We ran DFT-HSE06 on Fe$_8$Co$_4$Si$_3$Ge [P$\bar{4}$3m, #215] (remark: doubtful: it includes the strain energy of another functional's geometry) and found that its enthalpy of mixing ΔH$_{mix}$ from the F$\bar{4}$3m end members Fe$_2$CoGe and Fe$_2$CoSi is -10.53 meV atom⁻¹.